Compound; Symmetry; System; Functional; Remark; Near-Fermi-level density of states (DOS, window half-width ≈ 0.2 eV) [states/eV per atom]
RuNiSi4; P4/mmm; -; r2SCAN meta-GGA; -; 0.345
HfNb2VC4; R3m; +1% biaxial strain in the (0001) plane; LAK; -; 0.399
Hg3GaN; Pm-3m; -; r2SCAN meta-GGA; -; 0.519
WNbS2Se2; -; freestanding sheet; DFT (PBEsol); -; 0.597
Ge2Ga2Te5; P-3m1; -; DFT-LDA; -; 0.353
NiCo2Si3; P4/mmm; on the lattice of RuCo2Si3; DFT-LDA; -; 0.662
Hf4ZrC4O; R3m; -; optB88-vdW; -; 0.273
LiIn; Fd-3m; -; PBE+D3(BJ); doubtful; 0.196